Calculated properties

When Ru2CrGe (Fm-3m) is calculated with r2SCAN meta-GGA, the site magnetic moment (max.) is 2.33 μ_B, the saturation magnetization is 0.00 T and the energetic preference for ferromagnetism over the lowest-lying alternative ordering is -62 meV per magnetic atom. In the lab, Ru2CrGe (Fm-3m) shows an ordered moment of 1.45 μB (Heusler, for Cr, powder neutron diffraction).
We ran r2SCAN+rVV10 on Y2HfS5 (Pnma) and found that its bulk modulus is 95 GPa.